Computed values

Crystal	Space group	Theory	Shear modulus [GPa]	Tensile modulus [GPa]
ScMn₆Ga₂Ge₄	P-6m2, hexagonal	r2SCAN	76	179